Simulation summary

binary-encounter-Bethe (BEB) theory on Hartree-Fock orbitals with an ωB97M-V threshold predicts that gaseous AlClBr (name: bromochloroaluminium) (remark: not checked against measurements) has a peak total electron-impact ionisation cross-section of 10.1 Å² and an electron ionization (EI) cross-section peak energy of 61 eV.

binary-encounter-Bethe (BEB) theory on Hartree-Fock orbitals with an ωB97M-V threshold predicts that gaseous AlI2 (name: aluminium diiodide) (remark: not checked against measurements) has a peak total electron-impact ionisation cross-section of 13.9 Å² and an electron ionization (EI) cross-section peak energy of 51 eV.